DFT results

Formula  Symmetry  System  Method  Density of states within about 0.4 eV of the Fermi level [states/eV per atom]
C2N2TaTi3  R-3m, No. 166  Zr replacing Ta, 1 in 4  hybrid DFT (HSE06)  0.288
Ca2Ga4InZn3  P-4m2, No. 115  neutral Ca-site vacancy, 30-atom cell  hybrid DFT (HSE06)  0.288